r2SCAN+rVV10 run on fluorinated monoclinic HfO2(-111), with 18.3 F per nm², reaction Hf(CF3COO)3* + F* + CF3COOH(g) → Hf(CF3COO)4* + HF(g) at a top Hf atom (originally bonded to 6 F; already out on the surface, 6.3 Å from its lattice site), in a rebuilt form of the surface, 1.31 nm² cell (remark: not checked against measurements; crowded by its periodic images; includes a rearrangement of the surface; the surface has many rebuilt forms, and lower ones may exist; the surface is metastable, as it has a lower form) finished: reaction energy for uptake of the ligand = -0.56 eV
DFT-PBEsol run on amorphous InGaZnO4 with 6.9 OH per nm², band of the Si-H stretch of SiH2 bonded to two O (the lower in wavenumber of 2 such; one mode per cell) at the reacting site after the step O-H* + O-SiH2(NEt2)* → (O)2SiH2* + HNEt2 (earlier: SiH2(NEt2)2 binds at O-H and loses NEt2 as HNEt2), 1.2 nm² cell (remark: not checked against measurements; one small patch, and a learned potential made the glass; the product may have lower forms) finished: IR band intensity per simulation cell (electric field along the surface normal) = 11 km/mol
r2SCAN with HSE06 band edges run on zircon-type ZrSiO4, Cl interstitial (remark: a lower state may be missing; the carriers may be the host's own; a charge may not be stable; the host's gap may be too narrow) finished: (−/2−) CTL above the VBM = 5.89 eV, (−/2−) CTL below the CBM = 0.56 eV
G0W0@ωB97X-D3(BJ)//ωB97X-D3(BJ) run on gaseous Ni(OH)(Me-amd), name: (N,N'-dimethylacetamidinato)(hydroxo)nickel (remark: not checked against measurements) finished: BE of occupied level 7 (levels counted from the highest, degeneracies grouped) = 10.7 eV, BE of occupied level 8 (levels counted from the highest, degeneracies grouped) = 10.8 eV, BE of occupied level 9 (levels counted from the highest, degeneracies grouped) = 11.0 eV, BE of occupied level 10 (levels counted from the highest, degeneracies grouped) = 11.4 eV, BE of occupied level 11 (levels counted from the highest, degeneracies grouped) = 11.5 eV, BE of occupied level 12 (levels counted from the highest, degeneracies grouped) = 11.8 eV
r2SCAN+rVV10 run on t-HfO2 (101) slab in vacuum (P42/nmc, 6 cation layers), indexed on a 3.6 × 3.6 × 5.2 Å cell, with 2 H2O taken up on each face, doped with 1 Al for Hf and 1 interstitial H per 45 Å² cell, dopants in the outermost cation layer at the face with the lower vacuum level before doping (remark: not checked against measurements; the doped film is only metastable; sensitive to the arrangement of H) finished: change in the vacuum-level step ΔE_vac due to doping (high-E_vac minus low-E_vac surface, labeled before doping) = 0.26 eV
transition-state theory with Eckart tunneling on PBE0-D3(BJ)//ωB97X-D3(BJ) run on gas-phase reaction Ru(C2H5)Cp(CO)2 + SiH3OH → Ru(OSiH3)Cp(CO)2 + C2H6, second reactant: a molecular model of a lone silanol, in its smallest model; surface modeled: silica (remark: not checked against measurements) finished: log10 k at 100 °C (high-pressure limit, k in cm³ molecule⁻¹ s⁻¹) = -36.5, log10 k at 200 °C (high-pressure limit, k in cm³ molecule⁻¹ s⁻¹) = -32.0, log10 k at 300 °C (high-pressure limit, k in cm³ molecule⁻¹ s⁻¹) = -29.0, log10 k at 400 °C (high-pressure limit, k in cm³ molecule⁻¹ s⁻¹) = -26.9
B3LYP-D4/C-PCM run on second transition state in the aqueous cleavage of the Si-O bond of Si(OSiH3)3-OH (a cluster model of SiO2) by HO2⁻ (keeping its O-O bond), 3 further explicit waters, etchant at 1 mol/L, associative path; at this point: H transfer finished: silicon–oxygen separation along the bond to the leaving group = 1.938 Å, imaginary frequency magnitude = 277 cm^-1
ωB97M-V//ωB97X-D3(BJ) (ωB97X-V for some structures) run on reactant-complex minimum on the gas-phase potential energy surface for the protolysis ReCl5 + (CH3)3CNH2 → Re((CH3)3CNH)Cl4 + HCl, S = 1 (remark: not checked against measurements; strong spin-orbit coupling is left out) finished: relative enthalpy at 298 K (vs. separated reactants) = -131.1 kJ/mol